## orthorhombic Pt8Cu3AgGa4 [Immm]
PET-OMAD-S (machine-learned potential) results
formation energy from the elements: -0.46 eV atom⁻¹

## HfZrNbN2 [R3m]
AM05 results
remark: doubtful: it includes the strain energy of another functional's geometry
formation energy from the elements: -1.57 eV atom⁻¹

## K2SiP2 [Ibam]
DFT (PBEsol) results
volume per atom: 26.5 Å³ per atom

## Au3F8 [P21/c], O substituting for F (site 1 of 4), 6.25% O
optB88-vdW results
electronic density of states near the Fermi level (within about 0.4 eV): 0.284 states/eV per atom

## rhombohedral GaAlAsSb [R3m], As_Sb^{0} center (next to 1 Al and 3 Ga), 32-atom host supercell
hybrid DFT (HSE06) results
calculated maximum gap around the Fermi energy: 0.526 eV
calculated gap between the highest occupied and lowest unoccupied levels: 0.526 eV

## hexagonal Ti3ZnN (10-10) surface [P63/mmc], 9.8 Å slab
DFT (r2SCAN) results
calculated band gap Eg: 0.00 eV

## tetragonal Li2MgGeTe4 [I-4], Sb_Te center, 1 out of 16
hybrid DFT (HSE06) results
energy of substitution: 1.80 eV

## tetragonal Zr2PdAl [P4/mmm]
HSE12s results
remark: doubtful
avg. Fermi velocity vF: 4.320 10⁵ m/s

## tetragonal Y2Pd4GaSn3 [P-4m2]
optB88-vdW results
electronic density of states near the Fermi level (within about 0.4 eV): 0.516 states/eV per atom

## tetragonal FeAl3 (001) surface [P42/mnm], 9.4 Å slab
DFT (PBEsol) results
surface energy σ: 2.33 J m-2

## Ag2CdI4 [I-42m]
DFT (r2SCAN) results
direction-averaged hole mass mh (harmonic mean): 0.620 m0

## orthorhombic KCuO2 (100) surface [Cmcm], 4.5 Å slab
DFT (r2SCAN) results
VBM depth below vacuum: 3.45 eV

## cubic Y4Ir7Ge6 [Im-3m]
DFT (PBEsol) results
electronic density of states near the Fermi level (within about 0.4 eV): 0.385 states/eV per atom

## monoclinic WMo4Se10 [Cm], 2D form, 1-layer slab
rVV10 results
VBM depth below vacuum: 5.40 eV

## orthorhombic Zr2TiN [Immm], Ti_i^{0} center, 36-atom supercell, elemental reference states
DFT (r2SCAN) results
E_f: 4.03 eV

## rhombohedral Co5Cu2 (11-20) surface [R-3m], 6.2 Å slab
DFT (PBEsol) results
electronic density of states near the Fermi level (within about 0.2 eV): 0.999 states/eV per atom
electron spin polarization in an energy window around EF: -67.99 %
maximum local spin moment: 1.877 μ_B